First-principles data

TaRh2Al (P4/mmm, no. 123)
functional: PET-OMAD-S (machine-learned potential)
remark: without LO-TO splitting
top zone-centre optical mode: 330 1/cm

Cd3Hg3Se5Te (P3m1, no. 156), -1% (10-10) biaxial strain
functional: PET-OMat-S (machine-learned potential)
remark: without LO-TO splitting
top zone-centre optical mode: 177 1/cm

potassium bisulfide (KHS) (P21/m, no. 11)
functional: AM05
remark: without LO-TO splitting
top zone-centre optical mode: 2578 1/cm

ZrNbGe2Sb2 (P4mm)
functional: MACE-MPA-0 (machine-learned potential)
remark: without LO-TO splitting
top zone-centre optical mode: 235 1/cm

Fe2CoGe (P4/mmm, no. 123)
functional: DFT-PBEsol
remark: without LO-TO splitting
top zone-centre optical mode: 292 1/cm

ordered Zn2Se0.5S0.5Po (I-4, no. 82)
functional: DFT-r2SCAN
remark: without LO-TO splitting
top zone-centre optical mode: 279 1/cm

GdCoSi (P4/nmm)
functional: DFT-PBEsol
remark: without LO-TO splitting
top zone-centre optical mode: 364 1/cm

VRh (P2/m, no. 10), -1% (001) biaxial strain
functional: PET-OMat-S (machine-learned potential)
remark: without LO-TO splitting
top zone-centre optical mode: 290 1/cm

WMo2Se2Te4 (P-6m2, no. 187)
functional: rVV10
remark: without LO-TO splitting
top zone-centre optical mode: 277 1/cm

RaPdBr6 (R-3m, no. 166)
functional: DFT-r2SCAN
remark: without LO-TO splitting
top zone-centre optical mode: 235 1/cm

YZn2Si (Amm2, no. 38)
functional: PET-OMat-S (machine-learned potential)
remark: without LO-TO splitting
top zone-centre optical mode: 343 1/cm

NbRh5 (Cmmm, no. 65), +2.4% (001) biaxial strain
functional: DFT-PBEsol
remark: without LO-TO splitting
top zone-centre optical mode: 235 1/cm

LaZn2Al2 (P4/mmm, no. 123), fixed SrZn2Al2 cell
functional: DFT-HSE06
remark: without LO-TO splitting
top zone-centre optical mode: 276 1/cm

PdNiAuIn (Pmmm, no. 47), -1% (001) biaxial strain
functional: DFT-r2SCAN
remark: without LO-TO splitting
top zone-centre optical mode: 203 1/cm

Eu3Sn2Se2Te3 (R3m, no. 160)
functional: MACE-MPA-0 (machine-learned potential)
remark: without LO-TO splitting
top zone-centre optical mode: 137 1/cm

ordered BeZnS1.25Se0.75 (P3m1, no. 156)
functional: PET-MAD-S 1.6 (machine-learned potential)
remark: without LO-TO splitting
top zone-centre optical mode: 638 1/cm